DFT results

- Ir3Si (I4/mcm), (101) surface, 10.9 Å film: PBEsol density of states within about 0.2 eV of the Fermi level 0.784 states/eV per atom
- Cd1 Mg1 S1 Se1 (P4/mmm, tetragonal), (110) slab, t_film = 13.6 Å: HISS (remark: doubtful: this k-mesh is coarse for a metal) ionization potential 5.56 eV
- F1 O3 Se1 Y1 (P21/c, monoclinic), (001) slab, t_film = 7.0 Å: r2SCAN electron affinity 1.75 eV
- Nb-Fe compound Nb7Fe6 (R-3m, rhombohedral), (10-11) slab, t_film = 12.6 Å: PBEsol surface energy 3.09 J/m2
- Sr-Pt-Ga compound Sr4Pt3Ga (Pmm2, orthorhombic), neutral strontium vacancy (next to 2 Ga and 5 Pt), 32-atom host supercell: r2SCAN mean outward shift of the defect site's first shell of neighbours -0.378 Å, largest shift of a host atom 1.593 Å
- Ba-Ir-Cu compound BaIrCu (C2/m, monoclinic), (100) slab, t_film = 21.2 Å: MS1 (remark: doubtful: it includes the strain energy of another functional's geometry) surface energy 0.52 J/m2
- SrAl2Te4 (I422), (100) surface, 8.2 Å film: PET-OMAD-S (machine-learned potential) surface energy 0.18 J/m2
- Y2Ni2Ga (Immm), (100) surface, 4.1 Å film: vdW-DF-cx density of states within about 0.2 eV of the Fermi level 1.120 states/eV per atom
- iron zinc tin oxide (FeZnSn2O6) (R3, rhombohedral), cobalt-for-iron substitution, 1/4 substitution: r2SCAN+rVV10 (remark: doubtful: the cells may differ in a second way, such as a distortion that only some of them made, so their differences needn't come from the stated change) substitution energy -0.51 eV
- Ti-Al compound Ti7Al6 (R-3m, rhombohedral): MS0 density of states within about 0.4 eV of the Fermi level 0.729 states/eV per atom
- magnesium zinc oxide (Mg3ZnO4) (Cm, monoclinic), gold-for-magnesium substitution (site 1 of 3), 1/12 substitution: MS0 (remark: doubtful: it includes the strain energy of another functional's geometry) substitution energy 7.60 eV
- potassium indium bromide (KInBr3) (R3, rhombohedral): HSE06 calculated band gap 2.39 eV